formula  system  theory  remark  migration barrier in the easiest direction minus the bulk's, plus the segregation energy [eV]
diffusion of the Ir self-interstitial along the coincidence interface of IrAl(110) with Ta-terminated WC-type TaN(0001)  9:16 supercell match, relative rotation 5.9°, with the strain (-0.4% and -4.2%) applied to TaN  DFT-r2SCAN  this method missed its lab check; an idealized interface; a path might leave an antisite behind; may depend on the cell's width  -2.33
diffusion of the pair of substitutional Sn and a vacancy on Si sites along the coincidence interface of tetragonal MoSi2(110) with Ti-terminated TiN(111)  4:9 supercell match, relative rotation 0.1°, with the strain (0.9% and 0.6%) applied to TiN  DFT-PBEsol  the same calculation in r2SCAN missed its lab check; an idealized interface; may be too low, as the bulk's cell is small  0.04